Simulation summary

Hf3Y2Zn2 (space group R3m, no. 160) was studied in TM, where its average DOS within approximately ±0.4 eV of the Fermi level equals 0.707 states/eV per atom.

Within GGA-PBEsol, the Mo4NbW5 (110) surface (space group P4/mmm, no. 123) (8.9 Å film) is found to have a work function Φ of 4.75 eV.

The point defect Cr_Co in full-Heusler Co2FeGe (1 in 16) was studied in GGA-PBEsol, where its average DOS within approximately ±0.4 eV of the Fermi level equals 1.035 states/eV per atom, its spin polarization near the Fermi level equals -53.28 %, its net μ_spin per cell equals 42.08 μ_B and its maximum site-projected spin moment equals 2.848 μ_B.

Within GGA-PBEsol, the neutral point defect Va_Sn (5-fold site) in Ag4Ba2InSn3 (space group P-4m2, no. 115) (30-atom cell) is found to have an average DOS within approximately ±0.4 eV of the Fermi level of 0.526 states/eV per atom.